MgZrZn$_{2}$ (P4/mmm) was studied in GGA-PBEsol, where its Debye temperature from elastic constants equals 337.5 K.
LiAg3TiS4 (P-43m) was studied in PBEsol+DMFT, where its calculated bandgap equals 1.49 eV.
Within AK13, SrCa$_{3}$Te$_{2}$S$_{2}$ (Cmmm) is found to have a one-third of the trace of the high-frequency dielectric tensor of 4.619 and a directionally averaged long-wavelength refractive index of 2.149.
Within r2SCAN+D3(BJ)-ATM, Sr$_{4}$N$_{2}$HCl (R-3m) (remark: doubtful) is found to have a directionally averaged hole effective mass (harmonic mean) of 3.198 m₀.
Within r2SCAN meta-GGA, AgTaCl6 (R-3) (+1.5% biaxial strain in the (0001) plane) is found to have an average volume per atom of 25.7 Å^3/atom.
Within HSE06 hybrid DFT, B$_{2}$NP (P-4m2) is found to have a lowest ω$_{opt}$(Γ) (< 0 if imaginary) of 269.6 1/cm.
Si$_{2}$Ge$_{3}$C (Cm) was studied in PET-OMAD-S (machine-learned potential) (remark: without LO-TO splitting), where its maximum zone-center phonon frequency (no LO-TO splitting) equals 706 1/cm.
Ca$_{2}$AlBiO$_{6}$ (R3) was studied in HSE06 hybrid DFT, where its calculated minimum direct energy gap equals 3.572 eV.